Calculated properties

Within PBEsol, AgNi8In3 in R3m (keeping the AgCu8In3 lattice) is found to have a net spin moment of 0.1 μB/atom.
Co2AgCu in P4mm was studied in r²SCAN, where its net spin moment equals 0.9 μB/atom.
Within HSE06, Ta2Mn3Al in P4/mmm (-3.6% isotropic strain within the (110) plane) is found to have a net spin moment of 0.3 μB/atom.
CaCuFeGe2 in I-4m2 (-2.4% isotropic strain within the (001) plane) was studied in r²SCAN (remark: not the ground state), where its net spin moment equals 0.6 μB/atom.
Mn3FeNi4 in P4/mmm was studied in PBEsol (remark: doubtful: a reported test of magnetic order or of stability may not show what is said of it), where its net spin moment equals 2.0 μB/atom.
Cs2KCrBrCl5 in I4mm was studied in DD-r²SCANH, where its net spin moment equals 0.3 μB/atom.
Within r²SCAN-L, Mn2AlSi in I4/mmm (↑↓↑↓ spin stacking of (001) planes) is found to have a net spin moment of 0.1 μB/atom.
Within r²SCAN, FeTi2Si2 in P4/mbm (+1.5% isotropic strain within the (100) plane) is found to have a net spin moment of 0.4 μB/atom.
Within r²SCAN, NiCu2Mn2O6 in R3 is found to have a net spin moment of 0.2 μB/atom.
Within PBEsol, RbMnBi in P4/nmm (remark: not the ground state) is found to have a net spin moment of 1.5 μB/atom.
Ba3ScCo2O9 in P-3m1 was studied in BEEF-vdW, where its net spin moment equals 0.2 μB/atom.
Bi2FeScO6 in P4/mmm was studied in PBEsol, where its net spin moment equals 0.2 μB/atom.
PbMn2Cl6 in P-31m (uniaxial [0001] strain of +2%, laterally clamped) was studied in r²SCAN, where its net spin moment equals 1.1 μB/atom.
Within PBEsol, Rh4CoSi2 in R-3m (120° spin spiral) is found to have a net spin moment of 0.0 μB/atom.
Within PBEsol+SOC, TbPt4Au in F-43m is found to have a net spin moment of 1.0 μB/atom.
Fe3Au5 in P2/m was studied in r²SCAN (remark: not the ground state), where its net spin moment equals 0.0 μB/atom.